DFT results

Within r2SCAN, HfC (space group Fm-3m) (in tension along [100], other stresses relaxed) (remark: past the first instability in r2SCAN) is found to have a shortest Hf-C distance (among the unstrained crystal's neighbours, at the highest stress) of 2.27 Å and a longest Hf-C distance (among the unstrained crystal's neighbours, at the highest stress) of 2.78 Å.